DFT results

DFT (r2SCAN) gives Na2NiZnO4 (space group P2/m) (under uniaxial strain of +1.2% in the [100] direction) a density of electronic states g(E) within roughly 0.2 eV on either side of the Fermi level of 0.252 states/eV per atom, a strain energy per atom of 0.843 meV/atom and a uniaxial normal stress (compression negative) of 2.312 GPa.

DFT (PBEsol) predicts that CaSe2 (space group Cmcm) has a density of electronic states g(E) within roughly 0.2 eV on either side of the Fermi level of 0.444 states/eV per atom.